Simulation summary

With r2SCAN+rVV10, we obtain for the ligand transfer F* + Si(CH3)3(NMe2) → NMe2* + SiF(CH3)3, which hands NMe2 to a top In atom (originally bonded to 3 O and 3 F) on fluorinated bixbyite In2O3(111), with 3.4 F per nm² (1.78 nm² cell) a N-In distance at the transition state (a bond that the reaction forms) of 2.27 Å, a Si-F distance at the transition state (a bond that the reaction forms) of 1.83 Å, a Si-N distance at the transition state (a bond that the reaction breaks) of 2.14 Å, a F-In distance at the transition state (a bond that the reaction breaks) of 2.98 Å and a lower bound on the transition state's imaginary frequency of 46 cm-1.